## monoclinic hafnium(IV) oxide, Nb incorporated on the Hf sublattice adjacent to Y incorporated on the Hf sublattice, charge +1, spin 1/2, about C1 symmetry, nucleus: O with 2 Hf at 2.14 to 2.16 Å and 1 Y at 2.37 Å, with the most spin
PBEsol on HSE06 geometries results
a_iso(¹⁷O): -16.9 MHz
A_dip(¹⁷O) (A∥ = A_iso + 2A_dip): -68.0 MHz
eQV_zz/h at the ¹⁷O nucleus: -7.62 MHz
local spin population from Voronoi analysis: 0.467 electrons